HoCo₃Cu₂ (P6/mmm); HSE06; density of states within about 0.2 eV of the Fermi energy: 0.230 states/eV per atom; spin polarization near the Fermi level: 23.82 %; maximum site-projected spin moment: 3.866 μB
V₂RhPt (P4/mmm); HISS; density of states within about 0.2 eV of the Fermi energy: 0.625 states/eV per atom; mean Fermi speed: 5.492 10⁵ m/s